{"compound": "wurtzite aluminium nitride", "space_group": "P6_3mc", "system": "H interstitial adjacent to a Ge substitutional on Al, charge 0, atom: Ge with 1 H at 1.71 Å and 4 N at 1.90 to 2.00 Å, part of the defect", "method": "r2SCAN ΔSCF", "remark": "such values missed their lab check", "core-level Ge 2p binding-energy shift (relative to Ge on Al's site at charge +1) [eV]": -0.97, "initial-state part of the Ge 2p shift (relative to Ge on Al's site at charge +1) [eV]": -0.89, "final-state (screening) part of the Ge 2p shift (relative to Ge on Al's site at charge +1) [eV]": -0.08}
{"compound": "Si-doped m-ZrO2 (P21/c), 6.25 cat% Si", "system": "coherent with the (111) plane of the polar phase at +2% biaxial strain, in its own most stable orientation, one SQS supercell (Zr30Si2O64)", "method": "r2SCAN", "remark": "not checked against measurements", "mean static permittivity (at fixed strain)": 21.0, "static permittivity normal to the film (at fixed strain, with its long axis at about 55° to the film's normal, its twofold axis at about 55° to the film's normal and the normal within its obtuse angle)": 21.5, "mean optical permittivity": 4.88, "lowest principal static permittivity (at fixed strain)": 17.3, "middle principal static permittivity (at fixed strain)": 22.4, "highest principal static permittivity (at fixed strain)": 23.4}
{"compound": "clean Ge(001)-(2×1) under −3.0% biaxial strain", "system": "reaction SiHCl3(g) → SiHCl2* + Cl* (dissociative adsorption; the two halves go to the two atoms of one dimer) at whichever two nearby dimer atoms give the lowest path (bare Ge and bare Ge), 2.41 nm² surface cell", "method": "r2SCAN+rVV10", "remark": "this method missed its lab check on barriers", "activation barrier (from the adsorbed state) [eV]": 0.40, "transition-state energy (relative to the separated reactants) [eV]": 0.00, "reverse barrier [eV]": 1.60, "overall barrier (largest rise from any state to a later one) [eV]": 0.40}
{"compound": "one Ar atom on free-standing monolayer h-BN with a six-atom hole (one ring) whose 6 rim atoms each carry one H", "method": "r2SCAN+rVV10", "remark": "r2SCAN+rVV10 missed its lab check on the few such cases measured", "energy relative to the free gas (at the transition state for passing through) [eV]": 1.65, "adsorption energy (in its physisorption well, negative if bound) [eV]": -0.110, "barrier to pass through the sheet from its physisorption well [eV]": 1.76}
{"compound": "a-GaZnO (Ga:Zn = 1:1)", "system": "O atom (neighbours Ga at 1.85 Å (which has 4 O), Zn at 2.01 Å (5 O), Zn at 2.04 Å (4 O), Zn at 2.07 Å (4 O); 2.53 Å from the defect) at interstitial H (charge 0; as H on metal; nearest metals Zn at 1.7 Å, Zn at 1.8 Å, Ga at 3.2 Å, Ga at 3.3 Å and Ga at 3.3 Å)", "method": "HSE06 on r2SCAN geometries", "remark": "a learned potential made the glass; the structure isn't a minimum in HSE06; this form is never the stable one in HSE06", "net s spin on the atom (in its PAW sphere) [electrons]": 0.005, "net p spin on the atom (in its PAW sphere) [electrons]": 0.106}
{"compound": "amorphous SiO2 with 4.1 OH per nm²", "system": "reaction Mo(CO)6 → Mo(CO)5* + CO at a full inhibitor layer of CF3COOH (bound by CF3COOH + OH* → C2O2F3* + H2O; 3.4 per nm²), less one molecule per cell,, 1.45 nm² cell", "method": "ωB97M-V//r2SCAN+rVV10", "remark": "not checked against measurements; one patch of a glass that a learned potential made; the slab has a lower form", "transition-state energy (relative to the separated reactants) [eV]": 0.64, "activation barrier (from the adsorbed state) [eV]": 1.33, "shift of the transition-state energy by the inhibitor (inhibited less uninhibited surface, each at its best site) [eV]": 0.42, "reaction energy (from the separated reactants to the adsorbed products) [eV]": 0.19, "reaction energy (from the separated reactants to the separated products) [eV]": 0.40}
{"compound": "cubic IrAl intermetallic", "space_group": "Pm-3m", "system": "interstitial F diffusion, p(F2) = 1 bar, dilute-solution approximation, compound formation neglected", "method": "PBEsol + harmonic transition-state theory on rescaled r2SCAN geometries and vibrations", "remark": "not checked against measurements; the real crystal is probably full of vacancies, unlike this ideal one", "log10 of the permeability in atoms/(m s) (100 °C)": -13.7, "log10 of the permeability in atoms/(m s) (400 °C)": 0.5, "log10 of the permeability in atoms/(m s) (800 °C)": 7.2}
{"compound": "InGaZnO4 with an amorphous structure", "system": "O atom (bonded to 2 In and 2 Zn; 3.12 Å from the defect) at an O vacancy (charge 0; the missing O was bonded to 1 In and 2 Ga; nearest metals Ga at 1.6 Å, Ga at 1.8 Å, In at 2.3 Å, Zn at 2.9 Å and Zn at 3.0 Å)", "method": "r2SCAN", "remark": "such values missed their lab check; a learned potential made the glass", "quadrupole coupling C_Q of ¹⁷O [MHz]": 1.98, "field-gradient asymmetry η": 0.30}
{"compound": "corundum (aluminum(III) oxide)", "system": "In substitutional on Al, charge state -2, off-center In, free-carrier scattering neglected, defect concentration 1×10²⁰ cm⁻³", "method": "PBEsol (partly with r2SCAN force constants) + T-matrix and Boltzmann transport", "remark": "the same calculation in r2SCAN missed its lab check on dopants that give free carriers; the defect's scattering is probably a little low; may not be converged in the phonon mesh", "lattice thermal conductivity at 300 K (perpendicular to c) [W/(m K)]": 23.6, "lattice thermal conductivity at 300 K (along c) [W/(m K)]": 23.8}
{"compound": "atomic C adlayer on Ni/Si-terminated NiSi(111)", "system": "surface cell area 1.16 nm²", "method": "rev-vdW-DF2", "remark": "not checked against measurements; the surface itself rearranges; at best metastable in rev-vdW-DF2; lies above a mixture of thinner and denser layers in rev-vdW-DF2", "mean formation energy per adsorbate (12.1 per nm², against CH4(g) and H2(g)) [eV]": 2.38}
{"compound": "clean TiN (100) facet", "system": "reaction MoF6 → MoF6* (between the inhibitors) at a full inhibitor layer of butanal (bound by butanal → C4H7O* + ½ H2; 5.6 per nm²), 1.78 nm² surface unit cell, gas-phase pressure of 10 Pa", "method": "transition-state theory on r2SCAN+rVV10", "remark": "not checked against measurements; from a constrained structure, not a true saddle; the adsorbed precursor is ionized, so this holds only at about one per cell; the top may be a constrained point on the way into the layer; with estimated vibrations", "log10 of the net rate per site in s⁻¹, ignoring competing reactions (250 °C)": 4.2, "log10 of the net rate per site in s⁻¹, ignoring competing reactions (400 °C)": 4.0, "log10 of the net rate per site in s⁻¹, ignoring competing reactions (550 °C)": 3.7}
{"compound": "solution-phase reaction H3PO4 + S(GeH3)(GeH2OH) → P(O)(OH)2(OGeH2OH) + SH(GeH3) (solvent: water)", "system": "1 mol dm⁻³ in pure water, undissociated forms, no explicit solvent", "method": "r2SCAN-D4/SMD//B3LYP-D4", "remark": "checked against only a few measurements", "Gibbs energy of reaction at 25 °C [kJ/mol]": 4.1}
{"compound": "cubic diamond (carbon)", "system": "vacancy, total magnetic moment 3 μB for q = -1 and 2 μB for q = -2", "method": "HISS", "remark": "from an extrapolated curve; such barriers missed their lab check, and real ones can be far lower", "classical capture barrier from the configuration-coordinate curves (electron capture at charge -1) [eV]": 0.80}
{"compound": "dissociation of SnHCl3 into SnHCl2 and Cl in the gas phase", "method": "PBE0-D3(BJ)//ωB97X-D3(BJ)", "remark": "not checked against measurements", "bond dissociation energy at 0 K [eV]": 3.68}
{"compound": "gaseous Ag(N2)⁺", "system": "singlet, cation of: (dinitrogen)silver", "method": "ωB97X-D3(BJ)", "harmonic wavenumber (mode 1 of 4 in ascending order) [cm-1]": 163, "harmonic wavenumber (mode 2 of 4 in ascending order) [cm-1]": 164, "harmonic wavenumber (mode 3 of 4 in ascending order) [cm-1]": 190, "harmonic wavenumber (mode 4 of 4 in ascending order) [cm-1]": 2512}
{"compound": "H_i defect in amorphous Ga-Zn oxide, cation ratio Ga:Zn = 1:2", "system": "charge state +1, H forms a hydroxyl on an O with two Zn neighbours (1.93, 2.00 Å), nearest other O 2.01 Å from H", "method": "r2SCAN", "remark": "a learned potential made the glass; this method's wavenumbers just missed their lab check", "harmonic O-H stretch wavenumber [cm-1]": 3630, "O-H bond length [Å]": 0.970, "Bader charge of H [e]": 0.60}
{"compound": "1L-MoSe2 on 1L-WSe2 (R-type, AbA CaC)", "system": "sites lettered from the bottom, anions in capitals, strained to a common lattice, in an applied vertical field D/ε0, positive upward, atoms held fixed, steps are vacuum above minus below, without the applied field's own drop", "method": "HSE06 on r2SCAN+rVV10 geometries", "remark": "not checked against measurements", "electrostatic potential step at -2 V/nm [mV]": -2186.8, "electrostatic potential step at 0 V/nm [mV]": 17.6, "electrostatic potential step at 2 V/nm [mV]": 2221.8}
{"compound": "amorphous indium gallium zinc oxide with an atomic ratio of In:Ga:Zn = 5:1:6", "system": "Zn atom (bonded to 4 O at 1.90 to 2.04 Å) (the higher in coupling of 2 such), defect-free, melt-quenched sample 4", "method": "LAK on r2SCAN geometries", "remark": "such values missed their lab check; a learned potential made the glass", "quadrupole coupling C_Q of ⁶⁷Zn [MHz]": 23.5}
{"compound": "tetragonal zirconium palladium antimonide (Zr2PdSb3)", "space_group": "P-4m2", "system": "r²SCAN geometry", "method": "PBEsol", "product ρλ of resistivity and mean free path (constant mean free path, along a) [×10⁻¹⁶ Ω m²]": 14.7, "product ρλ of resistivity and mean free path (constant mean free path, along c) [×10⁻¹⁶ Ω m²]": 55.7, "product ρλ of resistivity and mean free path (constant mean free path, from the conductivity's mean over directions) [×10⁻¹⁶ Ω m²]": 19.5}
{"compound": "second transition state in the aqueous cleavage of the Ta-N bond of TaO(OH)2-NHTaO(OH)2 (a cluster model of the oxidised surface of a nitride of Ta) by H3PO4", "system": "3 further explicit waters, etchant at 1 mol/L, a path on which the metal first binds the new group; at this point: Ta-N breaks", "method": "ωB97M-V/SMD//B3LYP-D4", "Ta-N Wiberg bond order (bond to the leaving group)": 0.07, "intrinsic atomic orbital charge on the central Ta [e]": 2.02, "intrinsic atomic orbital charge on the leaving N [e]": -0.92}
{"compound": "amorphous indium gallium zinc oxide with an atomic ratio of In:Ga:Zn = 1:3:2", "system": "O atom (bonded to 1 In, 2 Ga and 1 Zn at 1.88 to 2.28 Å), defect-free, melt-quenched sample 3", "method": "r2SCAN with semicore states", "remark": "such values missed their lab check; a learned potential made the glass", "quadrupole coupling C_Q of ¹⁷O [MHz]": 1.97}
{"compound": "N on O's site in amorphous In-Zn oxide (In:Zn = 1:3)", "system": "mean over sites", "method": "HISS", "remark": "a learned potential made the glass; not checked against measurements, and a related check on crystals missed; a single hole may be bound too weakly", "transition level below conduction band (+1/0) [eV]": 1.03, "transition level below conduction band (0/-1) [eV]": 1.06, "transition level above valence band (+1/0) [eV]": 1.91, "transition level above valence band (0/-1) [eV]": 1.88}
{"compound": "an isolated pair of neutral Si and I atoms", "system": "lowest electronic state found, head-on collision, by centre-of-mass energy", "method": "scalar-relativistic PBE0", "remark": "not checked against measurements", "distance of closest approach (at 1000 eV) [Å]": 0.561, "distance of closest approach (at 3000 eV) [Å]": 0.3766}
{"compound": "gaseous bis(acetylacetonato)nickel (Ni(acac)2)", "system": "Ni atom (bonded to 4 O), single molecule in vacuum", "method": "r2SCAN+rVV10", "bond length Ni-O [Å]": 1.83}
{"compound": "gas-phase reaction TeMe(NH2) → TeMe + NH2", "method": "ωB97M-V//PBE0-D3(BJ)", "remark": "not checked against measurements; spin-orbit coupling is treated only roughly", "bond dissociation enthalpy at 298 K [kJ/mol]": 215.1, "Gibbs energy of reaction at 298 K and 1 bar [kJ/mol]": 172, "Gibbs energy of reaction at 500 K and 1 bar [kJ/mol]": 142, "Gibbs energy of reaction at 700 K and 1 bar [kJ/mol]": 113}
{"compound": "rock-salt magnesium monoxide", "system": "N interstitial", "method": "DD-RSH-CAM", "distance from the N atom to its nearest neighbour, O (charge +3) [Å]": 1.38, "distance from the N atom to its nearest neighbour, O (charge +1) [Å]": 1.21, "distance from the N atom to its nearest neighbour, O (charge 0) [Å]": 1.31, "distance from the N atom to its nearest neighbour, O (charge -1) [Å]": 1.43}
{"compound": "slab model of the monoclinic HfO2 (100) surface (P21/c, free-standing, 6 cation layers)", "system": "with 1 adsorbed HCl per face in a 27 Å² surface unit cell", "method": "one-shot HSE06 on r2SCAN+rVV10 orbitals and geometries", "remark": "not checked against measurements; sensitive to the arrangement of H", "change in ionisation energy from the bare film (from the bulk band edge, mean of both faces) [eV]": 0.78}
{"compound": "Si40C44H60 model of a-SiC:H at 42 at% H", "system": "reaction Si-CH3 + H2O → Si-OH + CH4 of one molecule with one Si-CH3 bond, for cleavage of one typical Si–C bond of length 1.89 Å, Si center bound to 4 C, departing C bound to 3 H and 1 Si, angles at C of 104°, 109° and 122° to the bond", "method": "r2SCAN on r2SCAN+rVV10 geometries", "remark": "barely checked against measurements; the glass is a bond-switching model; probably about 0.2 eV too low, to judge by coupled cluster on molecules", "transition-state energy (relative to the free gas and the empty glass) [eV]": 2.20, "activation barrier (from the molecule's lowest state beside the bond) [eV]": 2.43}
{"compound": "wurtzite zinc monoxide", "space_group": "P6_3mc", "system": "F substitutional on O, C3v-symmetric defect, net charge +1", "method": "HSE06 at r2SCAN's lattice", "mean distance from F to 4 Zn neighbours (for the defect's F) [Å]": 2.168}
{"compound": "Cu_Si at the (112)[1-10] STGB in C11b MoSi2", "system": "solute coverage 1.22 atoms/nm²", "method": "PBEsol + Landauer transport", "remark": "the same calculation in r2SCAN missed its lab check on pure metals' clean boundaries; may not be converged; sensitive to the cell, as the crystal has few channels", "specific resistance added to the clean boundary's [fΩ m²]": 11.5, "specific resistance [fΩ m²]": 25.2, "mean electron reflection probability [%]": 78.4, "Landauer conductance per area [×10¹⁵ S/m²]": 0.03114}
{"compound": "gaseous InMe(dmp)", "system": "name: (3-dimethylaminopropyl)(methyl)indium", "method": "ωB97M-V//ωB97X-D3(BJ)", "change in the cation's energy on relaxing from the neutral's geometry [eV]": -1.06, "change in the anion's energy on relaxing from the neutral's geometry [eV]": -0.46}
{"compound": "the aqueous cleavage of the Sn-O bond of Sn(OH)3-OZn(OH)(H2O)2 (a cluster model of an oxide of In, Ga, Zn or Sn, such as IGZO or ITO) by water", "system": "3 further explicit waters, in pure water, hydrolysis", "method": "LC-ωPBE-D3(BJ)/SMD//B3LYP-D4", "remark": "this method missed its lab check; the metal has fewer neighbors than in many solids, so may react far more easily than its film; the metal may hold too few waters; ωB97M-V's barriers on metals are below measured ones; forms with a further bridge, which can be much lower, were left out", "Gibbs energy barrier at 25 °C (largest rise from the reactants or any minimum reached first) [kJ/mol]": 47.7, "log10 of the Eyring rate per bond in s⁻¹ (25 °C, in pure water)": 4.4}